Simulation summary

r²SCAN gives Ca4ScHf3As8 (R-3m) a Ca 3d projected DOS at the Fermi level (states/eV per Ca atom) of 0.080, a Sc 3d projected DOS at the Fermi level (states/eV per Sc atom) of 0.086, a Hf 5d projected DOS at the Fermi level (states/eV per Hf atom) of 0.096, an As 4s projected DOS at the Fermi level (states/eV per As atom) of 0.002 and an As 4p projected DOS at the Fermi level (states/eV per As atom) of 0.25.
r²SCAN gives Mg2ZrSnO6 (R3) a G-modulus of 94.8 GPa, a tensile modulus of 240 GPa, a Poisson's ratio (μ) of 0.26, a ρ of 5.20 g/cm3, a bulk modulus of elasticity of 169 GPa and a universal elastic anisotropy index of 0.03.
r²SCAN predicts that CeAl2Ge2 (P-3m1) has a per-atom electron population of the occupied Ge(4s) states of 1.2, a centroid of the occupied Ge 4s PDOS (E_F = 0) of -9.27 eV, a per-atom electron population of the occupied Ge(4p) states of 3.1 and a centroid of the occupied Ge 4p PDOS (E_F = 0) of -3.37 eV.
r²SCAN+rVV10 gives Ca3N (P63/mcm) a reflectance trough wavelength of 500 nm and a reflectance at the dip of 14 %.
r²SCAN+rVV10 predicts that Y3P2Te (P63/mmc) has a reflectivity at 450 nm of 31 %, a reflectivity at 550 nm of 27 %, a reflectivity at 633 nm of 25 % and a reflectivity at 650 nm of 24 %.
r²SCAN predicts that Zr5Ru4Cu (P4/mmm) has a volume of 17.3 Å³ per atom.
r²SCAN shifted to the HSE06 gap predicts that Tb2CrN4 (P21/m) has a refractive index n_b at 589 nm of 2.88, a RI at 589 nm (vibration direction 46° from a) of 2.98 and a n at 589 nm along the indicatrix axis 27° from the crystallographic c axis of 3.07.
r²SCAN+rVV10 gives Ba2Rh3Bi4 (Fmmm) a per-atom electron population of the occupied Bi(6p) states of 3.5 and a centroid of the occupied Bi 6p PDOS (E_F = 0) of -2.90 eV.
r²SCAN gives La2YPdPt2Sn3 (Amm2) a volume-normalized absorption cross section of a small nanosphere in water (400–700 nm) of 14 μm²/μm³ and a volume-normalized absorption cross section of a small nanosphere in water (700–1350 nm) of 4.1 μm²/μm³.
r²SCAN gives Ti5Sn3O (P63/mcm) an elastic tensor component C11 of 224 GPa, an elastic tensor component C12 of 92.8 GPa, an elastic tensor component C13 of 72.6 GPa, an elastic tensor component C33 of 241 GPa and an elastic tensor component C44 of 66.7 GPa.
r²SCAN gives V3Ga (vanadium-gallium) (P4/mmm) an intraband plasma frequency of 2.56 eV, a Fermi-surface rms average of v_F of 2.44 ×10⁵ m/s, an interconnect figure of merit ρλ of 20.1 ×10⁻¹⁶ Ω m², a smallest intraband plasma frequency of 2.29 eV, a largest principal plasma frequency of 3.04 eV and a resistivity–mean free path product along the best axis of 13.6 ×10⁻¹⁶ Ω m².
r²SCAN gives BaMgZn2Ge2 (P-3m1) an intraband plasma frequency of 2.25 eV, a Fermi-surface rms average of v_F of 5.25 ×10⁵ m/s, an interconnect figure of merit ρλ of 54.2 ×10⁻¹⁶ Ω m², a smallest intraband plasma frequency of 1.73 eV, a largest principal plasma frequency of 2.48 eV and a resistivity–mean free path product along the best axis of 46.3 ×10⁻¹⁶ Ω m².